LaYSbBi (R3m) (-2% uniaxial strain along [11-20]) was studied in PET-MAD-S 1.6 (machine-learned potential), where its average volume per atom equals 33.1 Å³/atom.
Within GFN1-xTB (tight binding), In2AlP2As (P3m1, trigonal) (remark: without LO-TO splitting) is found to have a top zone-centre optical mode of 386 cm-1.
Within MACE-MPA-0 (machine-learned potential), intermetallic NiAg2In3 (P3m1, trigonal) is found to have an average volume per atom of 20.4 Å³/atom.
zirconium molybdenum chromium carbide (Zr2Mo2CrC5) (R3m, rhombohedral) (ε_[0001] = +2%, uniaxial) was studied in r2SCAN, where its density of states within about 0.2 eV of the Fermi energy equals 0.254 states/eV per atom, its spin polarisation of the electronic states near the Fermi level equals 11.72 %, its maximum local spin moment equals 2.268 Bohr magnetons, its strain energy equals 5.207 meV/atom and its uniaxial normal stress (compression negative) equals 7.516 GPa.
niobium disulfide (NbS2) (R-3m, rhombohedral) was studied in PET-MAD-S 1.6 (machine-learned potential) (remark: doubtful: it includes the strain energy of another functional's geometry), where its enthalpy of formation equals -1.20 eV/atom. Experiment gives NbS2 (phase not stated) a formation enthalpy of -356 kJ/mol (298.15 K).
PtRuNiSi3 (Pm) was studied in r2SCAN+rVV10, where its density of states within about 0.4 eV of the Fermi energy equals 0.270 states/eV per atom.
ordered Mg0.5Cd0.5S (Pmn21, orthorhombic) was studied in r2SCAN, where its calculated band gap equals 2.55 eV.
Within LDA, Ga4NP2As (Pmm2, orthorhombic) is found to have an average volume per atom of 17.8 Å³/atom.